First-principles data

r2SCAN gives monoclinic Y4AsP2Se (P2/m, #10) an elastic constant C44 of 74.2 GPa, an elastic constant C55 of 74.5 GPa, an elastic constant C66 of 60.9 GPa, an elastic constant C15 of -20.4 GPa, an elastic constant C25 of 19.5 GPa and an elastic constant C35 of -0.6 GPa.

r2SCAN predicts that monoclinic Au2PdCa8 (C2/m, #12) has an elastic constant C46 of 5.5 GPa.

r2SCAN gives tetragonal Zn2MgLa3 (P4/mmm, #123) an elastic constant C11 of 60.7 GPa, an elastic constant C12 of 37.6 GPa, an elastic constant C13 of 34.2 GPa, an elastic constant C33 of 52.4 GPa, an elastic constant C44 of 35.1 GPa and an elastic constant C66 of 34.9 GPa.

r2SCAN predicts that rhombohedral Ga2CaAs2 (R-3m, #166) has an elastic constant C11 of 130 GPa, an elastic constant C12 of 28.3 GPa, an elastic constant C13 of 32.4 GPa, an elastic constant C33 of 111 GPa, an elastic constant C44 of 43.8 GPa and an elastic constant C14 of 15.7 GPa.

r2SCAN predicts that triclinic BaSi7P10 (P1, #1) has an elastic constant C11 of 140 GPa, an elastic constant C12 of 30.7 GPa, an elastic constant C13 of 20.7 GPa, an elastic constant C22 of 116 GPa, an elastic constant C23 of 31.2 GPa and an elastic constant C33 of 117 GPa.

r2SCAN gives triclinic ordered Ga0.5Al1.5O3 (P-1, #2) an elastic constant C24 of 0.0 GPa, an elastic constant C25 of -3.8 GPa, an elastic constant C26 of -0.6 GPa, an elastic constant C34 of -0.3 GPa, an elastic constant C35 of -2.7 GPa and an elastic constant C36 of -0.2 GPa.

r2SCAN+rVV10 predicts that triclinic C22H18Cl2N2Pd (P-1, #2) has an elastic constant C24 of 1.0 GPa, an elastic constant C25 of 2.2 GPa, an elastic constant C26 of 0.4 GPa, an elastic constant C34 of 7.1 GPa, an elastic constant C35 of -0.1 GPa and an elastic constant C36 of 1.6 GPa.

r2SCAN predicts that trigonal In3Y9N2 (P-3m1, #164) has an elastic constant C11 of 137 GPa, an elastic constant C12 of 41.2 GPa, an elastic constant C13 of 36.6 GPa, an elastic constant C33 of 140 GPa, an elastic constant C44 of 37.2 GPa and an elastic constant C14 of -6.1 GPa.

r2SCAN predicts that Ge3Si13 (P1) has an elastic constant C44 of 68.8 GPa, an elastic constant C55 of 62.0 GPa, an elastic constant C66 of 68.8 GPa, an elastic constant C14 of -3.3 GPa, an elastic constant C15 of -12.4 GPa and an elastic constant C16 of -4.9 GPa.

r2SCAN gives orthorhombic WTmC2 (Pnma, #62) an elastic constant C44 of 129 GPa, an elastic constant C55 of 147 GPa and an elastic constant C66 of 132 GPa.

r2SCAN predicts that hexagonal GaInZr4N2 (P-6m2, #187) has an elastic constant C11 of 274 GPa, an elastic constant C12 of 86.1 GPa, an elastic constant C13 of 93.1 GPa, an elastic constant C33 of 255 GPa and an elastic constant C44 of 101 GPa.

r2SCAN+rVV10 gives monoclinic AsP3 (Pm, #6) an elastic constant C46 of 3.3 GPa.

r2SCAN gives Ta5Mo4Zn (P4/mmm) an elastic constant C11 of 347 GPa, an elastic constant C12 of 175 GPa, an elastic constant C13 of 150 GPa, an elastic constant C33 of 346 GPa, an elastic constant C44 of 62.9 GPa and an elastic constant C66 of 70.8 GPa.

r2SCAN+rVV10 predicts that monoclinic Ag2BaSiSe2S2 (C2, #5) has an elastic constant C11 of 59.9 GPa, an elastic constant C12 of 38.1 GPa, an elastic constant C13 of 24.3 GPa, an elastic constant C22 of 103 GPa, an elastic constant C23 of 46.1 GPa and an elastic constant C33 of 62.5 GPa.

r2SCAN gives orthorhombic MoW2Si6 (C222, #21) an elastic constant C11 of 460 GPa, an elastic constant C12 of 80.3 GPa, an elastic constant C13 of 141 GPa, an elastic constant C22 of 458 GPa, an elastic constant C23 of 144 GPa and an elastic constant C33 of 451 GPa.

r2SCAN gives Ca3MgAu2 (Immm) an elastic constant C44 of 18.7 GPa, an elastic constant C55 of 20.4 GPa and an elastic constant C66 of 28.4 GPa.

r2SCAN+U gives NiCr2TiO6 (R3) an elastic constant C15 of 4.5 GPa.

r2SCAN gives TaFeIrPt (Pmmm) an elastic constant C11 of 368 GPa, an elastic constant C12 of 186 GPa, an elastic constant C13 of 210 GPa, an elastic constant C22 of 451 GPa, an elastic constant C23 of 181 GPa and an elastic constant C33 of 383 GPa.

r2SCAN+U gives orthorhombic Mn2DyO5 (Pbam, #55) an elastic constant C44 of 102 GPa, an elastic constant C55 of 87.9 GPa and an elastic constant C66 of 82.3 GPa.

r2SCAN gives YNiPd (Imma) an elastic constant C11 of 199 GPa, an elastic constant C12 of 81.2 GPa, an elastic constant C13 of 113 GPa, an elastic constant C22 of 203 GPa, an elastic constant C23 of 103 GPa and an elastic constant C33 of 171 GPa.

r2SCAN gives tetragonal InZnTi2 (P4/mmm, #123) an elastic constant C11 of 216 GPa, an elastic constant C12 of 42.3 GPa, an elastic constant C13 of 68.7 GPa, an elastic constant C33 of 168 GPa, an elastic constant C44 of 85.4 GPa and an elastic constant C66 of 40.9 GPa.

r2SCAN gives tetragonal Ga2Pd9V (P4/mmm, #123) an elastic constant C11 of 224 GPa, an elastic constant C12 of 156 GPa, an elastic constant C13 of 153 GPa, an elastic constant C33 of 212 GPa, an elastic constant C44 of 86.4 GPa and an elastic constant C66 of 92.6 GPa.

r2SCAN predicts that orthorhombic Zn2AgSrGe (Imm2, #44) has an elastic constant C11 of 124 GPa, an elastic constant C12 of 18.1 GPa, an elastic constant C13 of 50.2 GPa, an elastic constant C22 of 121 GPa, an elastic constant C23 of 43.6 GPa and an elastic constant C33 of 105 GPa.

r2SCAN predicts that cubic SnPdRhY (F-43m, #216) has an elastic constant C11 of 163 GPa, an elastic constant C12 of 116 GPa and an elastic constant C44 of 39.8 GPa.